DFT results

With r2SCAN+rVV10, we obtain for CoSe (space group #164) a total magnetic moment per atom of 0.00 μB/atom.
With HSE, we obtain for Taᵢ in AlO₄Ta (space group #12) an E(2+/+) - E_VBM of 3.99 eV, an E_CBM - E(2+/+) of 1.76 eV, an E(+/0) - E_VBM of 4.65 eV, an E_CBM - E(+/0) of 1.10 eV, an E(0/-) - E_VBM of 5.01 eV and an E_CBM - E(0/-) of 0.73 eV.
With r²SCAN, we obtain for Liᵢ-Sc_Hf in m-HfO₂ an association energy (Sc_Hf⁻ + Liᵢ⁺ ⇌ (Sc_Hf-Liᵢ)⁰, > 0 is attractive) of 0.54 eV.
With HSE, we obtain for V_O in double perovskite Ca₂O₆SbSc (atomic position 4e: 0.36, 0.21, 0.05) (remark: further charges may be stable) an E(2+/0) - E_VBM of 2.91 eV and an E_CBM - E(2+/0) of 2.87 eV.
Calculations on the Bi₂GeO₅ (310) surface (space group #36) (terminated by O over O) with r²SCAN yield a surface energy σ of 0.68 J/m2.
With RPA+ on HSE06's orbitals, we obtain for As migration by the interstitial mechanism in Cu2O (cuprite, charge -1) (remark: The lowest form's or the saddle's largest moves, in the smaller cell and then in HSE06, add up to over 0.8 Å, so HSE06's value is less sure; this method missed its lab check) a migration energy barrier for 3D percolation of 0.82 eV.
With r2SCAN+U, we obtain for the CuMnO₄V (111) surface (space group #63) (terminated by a half layer of Mn over O, from the bulk band edges) an IP of 5.40 eV.
Calculations on Mg on In's site in AgCuInGaTe4 (space group I-4) (in the growth that favours it most) with r2SCAN+rVV10 with HSE06 band edges yield a midgap formation energy of 0.07 eV.
Calculations on a neutral P vacancy in MnH2CPO6 (space group C2/m) (P-rich) with r2SCAN+U yield a ΔE_f of 9.41 eV.
Calculations on Hf on Al's site in theta-Al2O3 (space group C2/m) with HSE yield an E(+/0) - E_VBM of 5.65 eV, an E_CBM - E(+/0) of 0.91 eV, an E(0/-) - E_VBM of 5.82 eV and an E_CBM - E(0/-) of 0.75 eV.
Calculations on the (110) surface of YBO2Te (space group Cmc21) (ending in Te over Y, from the bulk band edges) with HSE yield a conduction band minimum below the vacuum level of 3.08 eV.
Calculations on Cl_O in As₂Ba₃O₈ (space group #166) (6c site (0, 0, 0.33), most favorable growth conditions for this defect) with r2SCAN with HSE06 band edges (remark: further charges may be stable) yield a midgap formation energy of 2.34 eV.
With r2SCAN with HSE06 band edges, we obtain for La vacancy in LaCuS2 (space group P21/c) (in the growth that favours it most) (remark: further charges may be stable) a midgap formation energy of 0.97 eV.
With r2SCAN+rVV10 with HSE06 band edges, we obtain for K_Ba in Ba₂Se₄Si (space group #11) (2e site at (0.3, 0.25, 0.58), most favorable growth conditions for the defect) (remark: further charges may be stable) a defect formation energy of the 0 charge state for E_F at the valence band edge of 0.35 eV and a defect formation energy of the -1 charge state for E_F at the valence band edge of 1.02 eV.
With r²SCAN, we obtain for the La₆O₂Sn₃ (001) surface (space group #139) (terminated by La over Sn) a surface energy σ of 0.54 J/m2.
With r²SCAN, we obtain for the CsCl-type CdLa (111) surface (terminated by a half layer of Cd over La) a vertical relaxation of surface cadmium (negative towards the centre of the slab) of -0.37 Å.
Calculations on F_O in Li₂O₂ (space group #12) with r2SCAN with HSE06 band edges (remark: further charges may be stable) yield an E(0/-) - E_VBM of 2.60 eV and an E_CBM - E(0/-) of 2.30 eV.
Calculations on F on O's site in C2H5NaO6P2Zn (space group P21/c) (site 4e at 0.38 0.54 0.08) with r2SCAN+rVV10 with HSE06 band edges yield an E(+/-) - E_VBM of 3.74 eV and an E_CBM - E(+/-) of 2.84 eV.
With r²SCAN, we obtain for Zr interstitial migration in GeSi (ordered zinc-blende, net charge 0, unpaired electrons: 2) a migration energy barrier for 3D percolation of 2.09 eV.
With r2SCAN with HSE06 band edges, we obtain for Alᵢ in Al₄O₇Sn (space group #31) (remark: further charges may be stable) an unpaired electron count at charge +3 of 0.00, an unpaired electron count at charge +2 of 1 and an unpaired electron count at charge +1 of 0.00.
Calculations on Se on S's site in Al4C2SeS (space group I-4) (in the growth that favours it most) with r2SCAN with HSE06 band edges yield a defect formation energy of the 0 charge state for E_F at the valence band edge of -0.05 eV.
Calculations on V_Ge in Ge₃S₂Se (space group #11) (2e site at (0.26, 0.25, 0.49), most favorable growth conditions for the defect) with r2SCAN+rVV10 with HSE06 band edges yield a midgap formation energy of -0.52 eV.
Calculations on the AlGeY (130) surface (space group #63) (terminated by Ge over Y) with r²SCAN yield a vertical relaxation of surface germanium (negative towards the centre of the slab) of 0.04 Å.
Calculations on Mg on Ga's site next to O on As's site in zinc-blende GaAs (space group F-43m) with HSE (remark: the host may rearrange around O_As(-1)) yield an association energy (Fermi energy at the conduction band edge, > 0 is attractive) of 0.81 eV.